DFT results

| compound | symmetry | case | functional | magnetic moment per atom [μ_B/atom] |
|---|---|---|---|---|
| FeZn2 | I41/amd, tetragonal | (001) surface plane, film 21.8 angstroms in thickness | WC | 0.73 |